First-principles data

* Ag2MgSiTe3S [P1]: PET-OMat-S (machine-learned potential) volume 29.2 Å³ per atom